DFT results

With r²SCAN+rVV10, we obtain for Pd(111)/Si3N4(10−10) (α-silicon nitride type) an interfacial distance of 1.89 Å. Calculations on Cu(111) on BP(110) (zinc blende structure) with r²SCAN+rVV10 yield an interfacial distance of 1.91 Å. Calculations on Cr(110)/orthorhombic perovskite-type NaTaO3(010) with r²SCAN+rVV10 yield an interfacial distance of 1.44 Å. With r²SCAN+rVV10, we obtain for Ru(0001)/rock salt-type ZrC(110) an interfacial distance of 1.57 Å. With r²SCAN+rVV10, we obtain for Fe(110) on Y2SiO5(001) (X2 oxyorthosilicate structure) an interfacial distance of 1.56 Å. With r²SCAN+rVV10, we obtain for CuPd(110)/Sr-ended orthorhombic perovskite-type SrSnO3(010) an interfacial distance of 2.36 Å. Calculations on RuAl(110) on KCl(001) (rock salt structure) with r²SCAN+rVV10 yield an interfacial distance of 2.92 Å. Calculations on Rh(001)/SnO2-ended cubic perovskite-type BaSnO3(001) with r²SCAN+rVV10 yield an interfacial distance of 2.07 Å.